Computed values

## Ga3Al2P4Sb (space group Imm2), (010) surface, 7.9 Å film
DFT (PBEsol) results
ionization potential: 4.74 eV

## GaInAs2 (space group Pmc21), (110) surface, 10.7 Å film
LAK results
ionization potential: 5.15 eV

## SbAsTe3 (space group Pnma), sheet, 3 layers
rVV10 results
ionization potential: 4.98 eV

## CrClBr2 (space group C2/m), sheet, 1 layer
rev-vdW-DF2 results
ionization potential: 6.46 eV

## Cu2TiTe3 (space group P21/m), 2D sheet, 2-layer stack
HSE06+D3(BJ) results
ionization potential: 4.70 eV

## K2CaSn2S4 (space group C2/m), (010) facet, film thickness 8.1 Å
optPBE-vdW results
ionization potential: 4.64 eV

## copper(II) tetracyanoborate (CuB2C8N8), 2D sheet
HSE12 results
ionization potential: 11.09 eV

## YCuO3 (space group Pbcm), (010) facet, film thickness 6.1 Å
SCAN+rVV10 results
ionization potential: 5.68 eV